Simulation summary

Q: What does HSE06 on r2SCAN+rVV10 geometries give for Ba- and Nb-codoped o-HfO2 (Pca2₁), Ba at 3.12% and Nb at 6.25% of the cation sublattice (no applied stress, one quasirandom Hf29Nb2BaO64 supercell, single-domain homogeneous reversal, Pbcm-mediated, O crossing from one side of the cation planes to the other) (remark: not checked against measurements)?
A: The energy barrier to polarisation reversal, ΔE_b is 168.6 meV per formula unit.

Task: estimate the DFT-PBEsol result for polar orthorhombic (Pca21) ZrO2 with Sc on 6.25% of the cation sites and Cl on 3.12% of the anion sites (stress-free, one quasi-random Zr30Sc2O62Cl2 cell, uniform polarization reversal with the polar and spacer layers swapping roles) (remark: not checked against measurements).
Answer: energy barrier to polarisation reversal, ΔE_b 60.1 meV per formula unit, energy of the polarization-reversed state with respect to the starting state, for a fixed dopant arrangement 56.0 meV per formula unit and ferroelectric polarization P_s along c, half of the total reversal 2P_s 45.2 μC/cm²

Task: estimate the DFT-r2SCAN result for wurtzite AlN co-doped with Be (4.17% of cation sites) and Ge (4.17% of cation sites) (zero pressure, single Al44Be2Ge2N48 SQS realization, uniform (no nucleation or domain walls) switching through the layered hexagonal structure) (remark: not checked against measurements).
Answer: energy barrier to polarisation reversal, ΔE_b 256.4 meV per formula unit, energy of the polarization-reversed state with respect to the starting state, for a fixed dopant arrangement 0.5 meV per formula unit and ferroelectric polarization P_s along c, half of the total reversal 2P_s 136.0 μC/cm²

Q: What does DFT-PBEsol give for polar orthorhombic (Pca21) HfO2 with Mg on 6.25% of the cation sites and compensating vacancies on 3.12% of the O sites ((111) film, +2% biaxial strain, one Hf30Mg2O62 SQS, lowest-barrier unconstrained switching path found, 32 f.u.) (remark: not checked against measurements)?
A: The energy barrier to polarisation reversal, ΔE_b is 21.3 meV per formula unit.

Task: estimate the DFT-PBEsol result for Y- and Mo-codoped o-HfO2 (Pca2₁), Y at 12.5% and Mo at 6.25% of the cation sublattice (no applied stress, one quasirandom Hf26Y4Mo2O64 supercell, single-domain homogeneous reversal, Pbcm-mediated, O crossing from one side of the cation planes to the other) (remark: not checked against measurements).
Answer: energy barrier to polarisation reversal, ΔE_b 180.2 meV per formula unit, energy of the polarization-reversed state with respect to the starting state, for a fixed dopant arrangement 2.7 meV per formula unit and ferroelectric polarization P_s along c, half of the total reversal 2P_s 71.4 μC/cm²

Task: estimate the DFT (LDA) result for Ca- and Ta-codoped o-Hf0.5Zr0.5O2 (Pca2₁), Ca at 3.12% and Ta at 6.25% of the cation sublattice (σ = 0, Zr15Hf14Ta2CaO64 SQS (one configuration), lowest path found for P reversal of 32 f.u., no constraint on the path) (remark: not checked against measurements).
Answer: energy barrier to polarisation reversal, ΔE_b 50.8 meV per formula unit

Q: What does DFT (LDA) give for polar orthorhombic (Pca21) ZrO2 with Al on 12.5% of the cation sites and compensating vacancies on 3.12% of the O sites ((111) film, +2% biaxial strain, one Zr28Al4O62 SQS, lowest-barrier unconstrained switching path found, 32 f.u.) (remark: not checked against measurements; the polar phase is strongly distorted)?
A: The energy barrier to polarisation reversal, ΔE_b is 55.5 meV per formula unit.

Q: What does DFT-PBEsol give for wurtzite ZnS with Ca on 25% of the cation sites (stress-free, one quasi-random Zn36Ca12S48 cell, lowest unconstrained path found for polarization reversal in 48 formula units) (remark: not checked against measurements)?
A: The energy barrier to polarisation reversal, ΔE_b is 55.7 meV per formula unit.

Task: estimate the r2SCAN+rVV10 result for polar orthorhombic (Pca21) HfO2 with Y on 6.25% of the cation sites and Nb on 6.25% of the cation sites ((001) film at +2% biaxial strain, one quasi-random Hf28Y2Nb2O64 cell, lowest unconstrained path found for polarization reversal in 32 formula units) (remark: not checked against measurements; the path passes a structure below both polar states; its saddle is one of uniform reversal).
Answer: energy barrier to polarisation reversal, ΔE_b 11.5 meV per formula unit

Q: What does DFT-r2SCAN give for polar orthorhombic (Pca21) Hf0.5Zr0.5O2 with Er on 6.25% of the cation sites and compensating vacancies on 1.56% of the O sites ((111) film at +2% biaxial strain, one quasi-random Hf15Zr15Er2O63 cell, lowest unconstrained path found for polarization reversal in 32 formula units) (remark: not checked against measurements)?
A: The energy barrier to polarisation reversal, ΔE_b is 19.2 meV per formula unit.

Q: What does DFT (LDA) give for polar orthorhombic (Pca21) ZrO2 with Ce on 12.5% of the cation sites ((001) film at -2% biaxial strain, one quasi-random Zr28Ce4O64 cell, uniform polarization reversal with the polar and spacer layers swapping roles) (remark: not checked against measurements)?
A: The energy barrier to polarisation reversal, ΔE_b is 12.3 meV per formula unit, the energy of the polarization-reversed state with respect to the starting state, for a fixed dopant arrangement is 6.6 meV per formula unit and the ferroelectric polarization P_s along c, half of the total reversal 2P_s is 50.8 μC/cm².

Task: estimate the r2SCAN+rVV10 result for wurtzite ZnO with Ge on 2.08% of the cation sites and compensating vacancies on 2.08% of the cation sites (stress-free, one quasi-random Zn46GeO48 cell, lowest unconstrained path found for polarization reversal in 48 formula units) (remark: not checked against measurements).
Answer: energy barrier to polarisation reversal, ΔE_b 59.1 meV per formula unit

Task: estimate the DFT-PBEsol result for polar orthorhombic (Pca21) HfO2 with N on 3.12% of the anion sites and compensating vacancies on 1.56% of the O sites ((111) orientation, +2% equibiaxial strain, Hf32O61N2 simulation cell, homogeneous switching through the tetragonal (T) phase) (remark: not checked against measurements; the tetragonal structure is distorted).
Answer: energy barrier to polarisation reversal, ΔE_b 47.4 meV per formula unit, energy of the polarization-reversed state with respect to the starting state, for a fixed dopant arrangement -1.0 meV per formula unit and ferroelectric polarization P_s along c, half of the total reversal 2P_s 45.8 μC/cm²

Q: What does r2SCAN+rVV10 give for polar orthorhombic (Pca21) ZrO2 with N on 3.12% of the anion sites and compensating vacancies on 1.56% of the O sites ((001) film at +2% biaxial strain (Zr32O61N2 cell), uniform switching through the Pbcm phase, oxygen moving across the cation layers) (remark: not checked against measurements)?
A: The energy barrier to polarisation reversal, ΔE_b is 155.4 meV per formula unit, the energy of the polarization-reversed state with respect to the starting state, for a fixed dopant arrangement is 17.2 meV per formula unit and the ferroelectric polarization P_s along c, half of the total reversal 2P_s is 69.2 μC/cm².

Task: estimate the DFT-PBEsol result for Y- and W-codoped o-Hf0.5Zr0.5O2 (Pca2₁), Y at 12.5% and W at 6.25% of the cation sublattice (zero external stress, one special quasi-random Hf13Zr13Y4W2O64 cell, domain-wall-free switching with interchange of the spacer and polar layers) (remark: not checked against measurements).
Answer: energy barrier to polarisation reversal, ΔE_b 28.5 meV per formula unit, energy of the polarization-reversed state with respect to the starting state, for a fixed dopant arrangement 4.2 meV per formula unit and ferroelectric polarization P_s along c, half of the total reversal 2P_s 48.2 μC/cm²

Q: What does DFT-r2SCAN give for polar orthorhombic (Pca21) Hf0.5Zr0.5O2 ((011) film at 0% biaxial strain, one quasi-random Hf16Zr16O64 cell, uniform polarization reversal with oxygen crossing the cation planes, through Pbcm) (remark: not checked against measurements)?
A: The energy barrier to polarisation reversal, ΔE_b is 163.7 meV per formula unit and the ferroelectric polarization P_s along c, half of the total reversal 2P_s is 68.5 μC/cm².